Simulation summary

| Crystal | Symmetry | System | Method | Remark | Result |
|---|---|---|---|---|---|
| reaction NiCp(NO)(g) + SiH4(g) → NiSi(s) + 4/5 CpH(g) + CO(g) + 3/5 H2(g) + NH3(g) | - | - | rev-vdW-DF2 | this method missed its lab check, putting depositions too far uphill | ΔE_elec of reaction -2.85 eV; reaction Gibbs energy at 200 °C with all gaseous species at partial pressures of 1 bar -3.68 eV; reaction Gibbs energy at 300 °C with all gaseous species at partial pressures of 1 bar -3.87 eV; reaction Gibbs energy at 400 °C with all gaseous species at partial pressures of 1 bar -4.07 eV |
| BN | F-43m | Zn on B's site, charge +1, spin 1, about C3v symmetry, nucleus: N with 3 B at 1.52 to 1.54 Å and 1 Zn at 1.83 Å, with the most spin, mean of 3 alike | HSE | - | spin-up minus spin-down p occupation in the atom's PAW sphere 0.232 electrons |
| lone cesium atom on a free-standing one-layer 1H-NbS2 membrane with one vacant S column (two S atoms missing) | - | - | rev-vdW-DF2 | the same calculation in r2SCAN+rVV10 missed its lab check; a lower state that displaces an atom of the sheet isn't counted | E_ads at the most favorable site, referenced to the isolated atom, positive for binding 3.57 eV; E_f at the lowest-energy site (μ_Cs = bulk Cs) -2.85 eV; ΔE_min (ref. adatom on pristine sheet) 0.21 eV |
| amorphous HfO2 surface carrying 6.7 × 10¹⁴ OH/cm² | - | band of the antisymmetric C-H stretch of CH3 bonded to Si (6 modes per cell) at the reacting site after the step O-H* + SiMe3(NMe2) → O-SiMe3* + HNMe2, 1.2 nm² per periodic cell | rev-vdW-DF2 | such values missed their lab check in r2SCAN+rVV10; one small patch, and a learned potential made the glass; the product may have lower forms | harmonic band position averaged over modes with intensities as weights 2997 cm⁻¹ |
| (101) face of α-cristobalite (SiO2) bearing 4.9 single silanols (≡Si–OH) per square nanometre | - | reaction O-SiH2I* + H2O2 → O-SiHI(OH)* + H2O (oxidant's insertion; following O-H* + SiH2I2 → O-SiH2I* + HI; the grafted Si is bonded to one O of the surface), A_cell = 1.63 nm² | rev-vdW-DF2//r²SCAN+rVV10 | not checked against measurements; a lower path may exist; other bonds change too | E_a (from the adsorbed state) 0.38 eV; saddle-point energy relative to the reactant asymptote -0.29 eV; reverse activation barrier E_a,r with respect to the adsorbed products 5.09 eV; overall kinetic barrier (largest E_later − E_earlier over all pairs of states, counting desorption) 1.38 eV |
| gaseous MoO2Cl(NEt2) | - | name: chloro(diethylamido)dioxomolybdenum | binary-encounter-Bethe (BEB) theory on G0W0 levels//ωB97X-D3(BJ) | not checked against measurements | total electron-impact ionization cross section Q_ion(10 eV) 0.0344 Å²; total electron-impact ionization cross section Q_ion(12 eV) 0.416 Å²; total electron-impact ionization cross section Q_ion(15 eV) 2.50 Å²; total electron-impact ionization cross section Q_ion(20 eV) 7.79 Å²; total electron-impact ionization cross section Q_ion(30 eV) 15.6 Å²; total electron-impact ionization cross section Q_ion(50 eV) 22.3 Å² |
| Pt2Si (diplatinum silicide) | I4/mmm | under uniaxial tension along [100], all other stress components relaxed | RPBE | not checked against measurements; the crystal gives way abruptly | engineering tensile strain at peak stress 11.2 % |
| defect complex of an oxygen vacancy and an added hydrogen atom near the a-HfO2/a-SiO2 heterointerface | - | depth in a-HfO2 = 2.0 Å, relative to interface 1 | r²SCAN | one site in one model; includes a wider rearrangement of the stack; not checked against measurements | binding energy of H relative to a free H atom (positive if bound), charge state -1 before and after binding 2.80 eV; binding energy of H relative to a free H atom (positive if bound), charge state -2 before and after binding 2.62 eV; E_b(H) at E_F = E_C of a-HfO2 (vs. free H atom, E_b > 0 means bound) 2.97 eV |
| interstitial O near the interface of amorphous HfO2 on amorphous Al2O3 | - | 3.1 Å into the amorphous HfO2 from interface 1, bonded to 2 Hf + 1 O at charge +2, bonded to 3 Hf at charge -2 | HSE | one site in one model; a metastable level; includes a wider rearrangement of the stack; the defect moves or rebonds away from this site; not converged with the cell's size; this method missed its lab check | thermodynamic charge-state transition energy (0/-1) measured from the valence band top of amorphous HfO2 1.88 eV; E_C − E_t (0/-1, a-HfO2) 3.68 eV; thermodynamic charge-state transition energy (0/-1) measured from the valence band top of amorphous Al2O3 2.04 eV; E_C − E_t (0/-1, a-Al2O3) 3.39 eV; thermodynamic charge-state transition energy (-1/-2) measured from the valence band top of amorphous HfO2 1.12 eV; E_C − E_t (-1/-2, a-HfO2) 4.43 eV |
| RhSi (rhodium monosilicide) | Pnma | He hopping between interstitial positions, kick-out path with He replacing lattice Si, fastest axis [010] | r²SCAN + harmonic transition-state theory | not checked against measurements | log10 diffusivity (m²/s, T = 100 °C) -18.1; log10 diffusivity (m²/s, T = 400 °C) -12.7; log10 diffusivity (m²/s, T = 800 °C) -10.1; activation energy for diffusion from the Arrhenius slope at 400 °C 0.91 eV; log₁₀[D₀/(m² s⁻¹)] at 400 °C -5.9 |
| gas-phase ligand exchange between MoHCl4 and SiH4 to form MoH2Cl3 and SiH3Cl | - | - | ωB97X-D3(BJ) | - | r(Mo–H) for the bond formed in the first product 1.64 Å; Mayer bond order of the new Mo-H bond in the first product 0.83; Hirshfeld charge of Mo in the first product 0.56 e; length of the new silicon–chlorine bond in the second reaction product 2.05 Å; Mayer bond index for the Si-Cl bond formed in the second product 1.13; Hirshfeld charge at the Si center of the second product 0.34 e |
| formation of IrH(Me-amd)(CH3)(CO) from Ir(Me-amd)(CO) and CH4 by gas-phase oxidative addition | - | Me-amd: N,N'-dimethylacetamidinate | PW6B95-D3(BJ)//ωB97X-D3(BJ) | the same calculation in ωB97M-V missed its lab check on transition metals' reaction enthalpies | Δ_rH(298 K) -82.7 kJ mol⁻¹ |